Calculated properties

Ba₂LaGaTe₃Se₂ [Ima2, no. 46] was studied in r2SCAN, where its shear modulus of elasticity equals 20 GPa and its Young's modulus (Y) equals 51 GPa.
MgCdGe2P4 [I-4] was studied in r2SCAN, where its shear modulus of elasticity equals 37 GPa and its Young's modulus (Y) equals 95 GPa.
Within r2SCAN+U, ThTiO₄ [I4₁/amd, no. 141] is found to have a shear modulus of elasticity of 52 GPa and a Young's modulus (Y) of 141 GPa.
TlBaLaSc₂Se₂S₄ [Cmmm, no. 65] was studied in r2SCAN, where its shear modulus of elasticity equals 21 GPa and its Young's modulus (Y) equals 55 GPa.
Within r2SCAN, Lu₃ZrN₄ [C2/m, no. 12] is found to have a shear modulus of elasticity of 164 GPa and a Young's modulus (Y) of 390 GPa.
Ti₃HgCd [I4mm, no. 107] was studied in PBEsol, where its shear modulus of elasticity equals 46 GPa and its Young's modulus (Y) equals 121 GPa.
Lu₂Sc₄SiS₅ [C2/m, no. 12] was studied in r2SCAN, where its shear modulus of elasticity equals 62 GPa and its Young's modulus (Y) equals 153 GPa.
MgGa₂O₄ (magnesium gallate) [P4₁22, no. 91] was studied in r2SCAN, where its shear modulus of elasticity equals 101 GPa and its Young's modulus (Y) equals 259 GPa.